Simulation summary

Q: What does PBEsol give for Nb<sub>4</sub>CoP (space group #124)?
A: The density of states N(E) averaged over approximately E<sub>F</sub> ± 0.4 eV is 0.889 states/eV per atom.

Q: What does LDA give for Al<sub>2</sub>B<sub>3</sub>N<sub>3</sub>P<sub>2</sub> (space group #119)?
A: The density of states N(E) averaged over approximately E<sub>F</sub> ± 0.2 eV is 0.254 states/eV per atom.

Task: estimate the HSE06 result for Fe<sub>5</sub>Co<sub>2</sub>Ni (space group #160).
Answer: magnetic moment per atom 2.5 μ_B/atom

Q: What does TM give for W<sub>2</sub>Ru<sub>6</sub>SiGe<sub>3</sub> (space group #107)?
A: The density of states N(E) averaged over approximately E<sub>F</sub> ± 0.4 eV is 0.478 states/eV per atom.

Q: What does HSE06 give for Cs<sub>2</sub>CaPbBr<sub>6</sub> (space group #225)?
A: The formation energy from the elements is -1.8 eV per atom.

Q: What does SevenNet-0 (machine-learned potential) give for Zr<sub>6</sub>WPd (space group #139)?
A: The average volume per atom is 21 A^3/atom.

Q: What does r2SCAN give for Cd<sub>2</sub>LaRh (space group #63)?
A: The average volume per atom is 23 A^3/atom.

Task: estimate the PBEsol+SOC result for AcAuTeO<sub>6</sub> (space group #149) (remark: doubtful: a missing or small moment may come from starting with too little spin, or none).
Answer: density of states N(E) averaged over approximately E<sub>F</sub> ± 0.2 eV 0.871 states/eV per atom

Q: What does HSE06 give for BaTi2InO6 (space group Cm) (on the lattice of BaTi2AlO6)?
A: The magnetic moment per atom is 0.1 μ_B/atom.

Task: estimate the PET-MAD-S 1.6 (machine-learned potential) result for In4CSeS (space group Imma).
Answer: formation energy from the elements 0.2 eV per atom

Q: What does WC give for Sc<sub>4</sub>GeTe<sub>3</sub> (space group #221) (remark: doubtful)?
A: The density of states N(E) averaged over approximately E<sub>F</sub> ± 0.2 eV is 0.457 states/eV per atom.

Task: estimate the r2SCAN result for MgAu<sub>2</sub>Al (space group #225).
Answer: bulk modulus B 117 GPa